DFT results

DFT (r2SCAN) gives AuLa in Pnma a volume of 27.6 Å³ per atom.
DFT (r2SCAN) predicts that BCoFe in Fmmm has a bulk modulus of 264 GPa.
DFT (r2SCAN) predicts that GeSiTi in Cmcm has a density of 5.43 g/cm³, an energy above competing phases of 56 meV/atom, a cohesive energy of 4.89 eV/atom and a states at Fermi level of 0.23 per eV per atom.
DFT (r2SCAN) predicts that B₂CLaPt₂ in I4/mmm has a mean ε2 of the transitions between bands from 800 to 2500 nm of 12.4, a mean absorption of a small sphere in water from 700 to 1350 nm of 8.7 μm² per μm³ and a mean absorption of a small sphere in water from 400 to 700 nm of 16.0 μm² per μm³.